Compound, Case, Method, Remark, Result
amorphous InGaZnO4 with a surface OH density of 6.9 nm⁻², "surface O atom (bonded to H and 2 Zn, and to Mg of the adsorbate; 1.8 Å below the adsorbate-free surface's top heavy atom) beside the adsorbed product of the step O-H* + O-Mg(C5H5)* → (O)2Mg* + CpH (earlier: MgCp2 binds at O-H and loses Cp as CpH), surface coverage 0.86 nm⁻²", r2SCAN+rVV10, "one small patch, and a learned potential made the glass; the surface is metastable, as it has a lower form; the product may have lower forms", O-H bond distance 0.96 Å; smallest bonded O–Zn distance 1.98 Å; distance from O to its farthest bonded Zn neighbor 2.06 Å; distance from surface O to the bonded Mg atom of the adsorbate 2.14 Å
"OH/H-terminated Si(100)-(2×1) (one of each per dimer, all OH on the same side of the dimer row)", "O atom (in a molecule with no bond to the surface; bonded to H and C; accepting an H bond from O, donating an H bond to O) of intact adsorbed EtOH, surface coverage 0.85 nm⁻²", r2SCAN+rVV10, -, O-H bond distance 0.98 Å; O-C bond distance 1.43 Å; hydrogen-bond distance to the H of the donor O–H group 1.64 Å; H-bond distance between its own H and the accepting O atom 1.79 Å; vertical position with respect to the top non-H surface atom prior to adsorption 1.4 Å
clean CoSi2(111) surface with Si–Co–Si trilayer termination, "O atom (in OH; bonded to H, and to Si of the surface) of reacted EtCOOH (split into C3H5O (on Co and Si) and OH (on Si)), surface coverage 0.91 nm⁻²", r2SCAN+rVV10, other products may be lower, O-H bond distance 0.97 Å; O–Si bond length to the surface 1.66 Å; vertical position with respect to the top non-H surface atom prior to adsorption 1.6 Å
1 ML H(fcc)/Ru(0001), "O atom (in C2H2F3O2; bonded to H and C) of reacted CF3COOH (turned into C2H2F3O2 (with H from the slab, on Ru)), surface coverage 0.99 nm⁻²", r2SCAN+rVV10, other products may be lower, O-H bond distance 0.97 Å; O-C bond distance 1.38 Å; vertical position with respect to the top non-H surface atom prior to adsorption 3.4 Å